r²SCAN+rVV10 run on Fm-3m SrTe(100)/Fm-3m RbBr(100) finished: work of separation = 0.514 J/m², shortest distance across = 3.27 Å, interface dipole = 1.34 eV